DFT results

ordered Sc2In0.5Ga0.5N [P-6m2, No. 187] by DFT (r2SCAN) → volume 16.4 Å³/atom
B2Co3Hf [P6/mmm, No. 191] by PBEsol+DMFT → computed band gap 0.00 eV
AlCo5IrMo [Amm2, No. 38], -0.5% biaxial strain in the (100) plane by DFT (PBEsol) (remark: doubtful: the average over energy may be far from the value at the Fermi level itself, and can even change the other way) → density of states within about 0.2 eV of the Fermi level 1.188 states/eV per atom
FeGe2LuZr [C2/m, No. 12] by MACE-MPA-0 (machine-learned potential) → lowest optical phonon at the zone centre (negative if imaginary) 78.99 cm⁻¹
BrInO [Pmmn, No. 59], on the lattice of TlOBr by PBEsol+D3(BJ) → bulk modulus 28 GPa
CsAs4N3O6 [P6/mmm], +5.4% shear strain between [1-100] and [11-20] by DFT (r2SCAN) → energy relative to the unstrained cell 6.746 meV/atom, shear stress 2.267 GPa
MnO8Sn2Ta [Immm, No. 71] by DFT (r2SCAN) → formation energy -2.23 eV/atom
ordered Ag2CdSi0.5Ge0.5S4 [Pm, No. 6], -1% biaxial strain in the (001) plane by DFT (r2SCAN) → mean electron effective mass 0.20 m_e
Li6PO5Cl [F-43m] by r2SCAN0 → computed smallest direct gap 8.509 eV, median energy of the optical transitions 13.95 eV
BaAlGe [P-6m2] by WC (remark: without LO-TO splitting) → highest zone-center phonon frequency 341 cm-1
Al3Fe2Pt [P4/mmm, No. 123], +1% uniaxial strain along [100] by hybrid DFT (HSE06) → density of states within about 0.2 eV of the Fermi level 0.247 states/eV per atom, largest spin moment on one atom 0.033 μB
Mn3Co5 [Pmm2] by DFT (r2SCAN) → net magnetic moment 2.09 μB/atom
CrO8RbS2 [P-3, No. 147] by DFT (PBEsol) (remark: doubtful) → hole mass (harmonic mean over directions) 8.813 m_e
CoCr8ScSi2 [I4_1/amd, No. 141] by DFT (PBE) → volume 12.9 Å³/atom
S4Se2V2W [P3m1, No. 156] by HSE06+D3(BJ) (remark: doubtful: it includes the strain energy of another functional's geometry) → formation energy -0.92 eV/atom
Hf5Mn4Ru [P4/mmm, No. 123] by DFT (PBEsol) → volume 15.4 Å³/atom
Pt2Ni3Al5 [C2/m] by DFT (r2SCAN) → lattice constant a 12.78 Å, lattice constant b 4.124 Å, lattice constant c 5.137 Å, density 9.029 g/cm³, mean distance to the nearest neighbour 2.498 Å, β of the conventional cell 107.6 °
InS6Y3 [Cmc2_1, No. 36], -1.5% uniaxial strain along [100] by DFT (r2SCAN) → hole mass (harmonic mean over directions) 0.644 m_e, energy relative to the unstrained cell 2.085 meV/atom, uniaxial stress, positive in tension -1.838 GPa
BiFeO3 [R-3c] by rSCAN → largest spin moment on one atom 4.146 μB; vs observed: BiFeO3 (R3c): ordered moment 3.75 μB (for Fe)
C4Te6 [P2_1/c, No. 14] by rVV10 (remark: doubtful) → lattice constant a 6.925 Å, lattice constant b 7.215 Å
Al2CdO4 [P-42m, No. 111] by MS-PBEl → volume 13.5 Å³/atom
ordered CsAl0.5Ga0.5C2O6 [P-1, No. 2], +2% uniaxial strain along [100] by DFT (PBEsol) → onset of strong absorption (10 per μm) 5.166 eV, reflectance at 589 nm 7.641 %, refractive index at 589 nm 1.764, extinction coefficient at 589 nm 0.000, refractive index at 193 nm 2.128, extinction coefficient at 193 nm 0.544
HgI [I4/mmm, No. 139], -3% biaxial strain in the (001) plane by PET-OMAD-S+D3(BJ) (machine-learned potential) (remark: doubtful: it relaxed to a cell whose proportions differ from the given one's by over 8%) → energy relative to the unstrained cell 8.122 meV/atom, mean in-plane stress, positive in tension -1.428 GPa
NaCaInF6 [P3] by HSE06+BSE → binding energy of the lowest direct exciton 1.550 eV, energy of the lowest bright exciton 5.625 eV, refractive index at 589 nm with excitons 1.618